Simulation summary

Formula; Space group; System; Functional; Remark; Isotropic ³¹P hyperfine coupling constant [MHz]; Anisotropic part of the ³¹P hyperfine tensor, (A∥ − a_iso)/2 [MHz]
zinc-blende GaP; F-43m; Sn on P's site, charge +1, spin 1, about C3v symmetry, nucleus: P with 4 Ga at 2.35 to 2.36 Å, 7.72 Å from the atom with the most spin, mean of 6 alike; DFT-HSE06; "the ground state is unsure; the isotropic part lacks core polarization"; 6.54; 4.53